Within rev-vdW-DF2, star-C4 adsorbed on Rh(111) (star-C4: three bare carbon atoms around a fourth) (remark: this method missed its lab check) is found to have a formation energy ΔEf with respect to gaseous CH4 and H2 of 7.20 eV. Within DD-PBE0, the N_O defect in amorphous InGaZnO4 with a low mass density of 5.53 g cm⁻³ (at an O site originally bonded to Ga at 1.86 Å, Zn at 1.96 Å, In at 2.11 Å, Fermi level at the conduction band minimum, against ½N2 and ½O2) (remark: a learned potential made the glass; not checked against measurements, and a related check on crystals missed; one site in one model) is found to have a formation energy in charge state +1 of 5.91 eV and a formation energy in charge state -1 of 3.24 eV.